Calculated properties

Compound & Symmetry & Method & PBEsol coefficient of linear thermal expansion (CLTE) at 300 K, averaged over the three axes [ppm/K] & Average α$_L$ (PBEsol, 300–1000 K) [ppm/K] & PBEsol Grüneisen parameter γ at 300 K & Thermal pressure coefficient αK_T at 300 K (PBEsol) [MPa/K] \\
\hline
Sc$_2$Al & P6$_3$/mmc & PBEsol, quasi-harmonic to first order & 11.0 & 11.7 & 1.242 & 2.38 \\